Simulation summary

* Hf4BP3 (Pm-3m), at 3 GPa: HSE12s computed band gap 0.00 eV
* Al₃As₂CuSe₂ (No. 115): hybrid DFT (HSE06) electron effective mass m* 0.40 m0